Computed values

Sn3Si2 (R3m, #160); PET-OMAD-S (machine-learned potential); bulk modulus 53 GPa
Bi2Al4O9 (Pbam), Zn substituting for Bi, 1 in 4; SOGGA; net spin moment of the cell 0.965 μB; largest spin moment on one atom 0.144 μB
W2TiVO8 (Imm2, #44); CHGNet 0.3.0 (machine-learned potential) (remark: doubtful: it relaxed to a cell whose proportions differ from the given one's by over 8%; without LO-TO splitting); highest zone-center phonon frequency 579 cm-1
ZrIrCuAl(110) surface (F-43m, #216), 6.6 Å film; LDA; work function 3.9 eV